CuAu-ordered Ga2PAs (space group P-4m2) (-1% biaxial strain in the (001) plane) was studied in SevenNet-0 (machine-learned potential), where its lowest zone-center optical phonon frequency (negative if imaginary) equals 96.55 cm^-1.
Within SevenNet-l3i5+D3(BJ) (machine-learned potential), tetragonal SnPbSr2F8 (space group P4mm, no. 99) is found to have a lowest zone-center optical phonon frequency (negative if imaginary) of -43.95 cm^-1.
trigonal HgZn5S6 (space group P3m1, no. 156) was studied in LDA, where its lowest zone-center optical phonon frequency (negative if imaginary) equals 27.33 cm^-1.
rhombohedral TiCdO3 (space group R-3, no. 148) (using the MgTiO3 cell parameters) was studied in PBE, where its lowest zone-center optical phonon frequency (negative if imaginary) equals 117.3 cm^-1, its ε_∞ (isotropic average) equals 5.661, its long-wavelength refractive index n_∞ averaged over polarisation directions equals 2.379 and its birefringence (n_e − n_o) equals -0.185.